{"formula": "Pd2Cu2Sn", "sg": "C2/m", "xc": "DFT (r2SCAN)", "cell length a [Å]": 8.243, "unit cell dimension b [Å]": 4.009, "lattice parameter c [Å]": 5.867, "ρ [g/cc]": 10.29, "average distance from each atom to its closest neighbor [Å]": 2.624, "mean interatomic distance between tin and its 12 nearest neighbouring atoms [Å]": 2.773}
{"formula": "TiScLa₂O₆(010) slab", "sg": "P2₁/c", "case": "5.7 Å film", "xc": "DFT (PBEsol)", "electron affinity (EA) [eV]": 2.32}
{"formula": "Sn₄Au₃InSr₂", "sg": "P4̄m2", "xc": "hybrid DFT (HSE06)", "atomic volume [Å^3/atom]": 25.8}
{"formula": "ScBaTe₃", "sg": "C2/m", "xc": "DFT (PBEsol)", "remark": "without LO-TO splitting", "highest phonon wavenumber at q = 0 (without LO–TO splitting) [cm-1]": 233}
{"formula": "TlOCl", "sg": "Pmmn", "case": "freestanding sheet, 2 layers", "xc": "HSE06+D3", "cleavage energy Ecl [J/m²]": 0.16}
{"formula": "Al₂Sc₆CO", "sg": "Fm3̄m", "case": "neutral scandium-site vacancy (VSc), 30-atom cell", "xc": "DFT (r2SCAN)", "average displacement of first-nearest-neighbor atoms away from the defect site [Å]": 0.102, "greatest distance moved by any host atom [Å]": 0.112}
{"formula": "Sc2GeTe", "sg": "P63/mmc", "case": "(11-20) surface, 4.0 Å film", "xc": "hybrid DFT (HSE06)", "remark": "doubtful: this k-mesh is coarse for a metal", "ionisation energy [eV]": 5.25}
{"formula": "KTcO3", "sg": "P21/m", "xc": "HISS", "calculated band gap [eV]": 3.45}
{"formula": "IrRuMgGe", "sg": "F4̄3m", "case": "neutral germanium-site vacancy (VGe), 32-atom cell", "xc": "PBEsol+DMFT", "largest lasting magnetic moment of any d shell in the paramagnetic regime [Bohr magnetons]": 0.198, "largest equal-time local magnetic moment of any d shell [Bohr magnetons]": 1.408}
{"formula": "SnTi₂", "sg": "P6₃/mmc", "case": "substitutional tantalum impurity at the titanium site (TaTi) (11-fold site), 1 in 24", "xc": "SCAN+rVV10", "remark": "doubtful: the cell isn't fully relaxed", "D(E) averaged from about 0.4 eV below to about 0.4 eV above EF [states/eV per atom]": 0.841}
{"formula": "RhMnNb₆", "sg": "Pm3̄", "case": "substitutional gold impurity at the rhodium site (AuRh), 1 in 4", "xc": "DFT (r2SCAN)", "substitution energy [eV]": 0.62}
{"formula": "Cd₃PbSSe₃", "sg": "Pmm2", "case": "neutral selenium-site vacancy (VSe) (next to 3 Cd and 1 Pb), 32-atom cell", "xc": "DD-r²SCANH", "calculated largest spacing between adjacent energy levels near the Fermi level [eV]": 2.042, "calculated HOMO-LUMO gap [eV]": 2.042}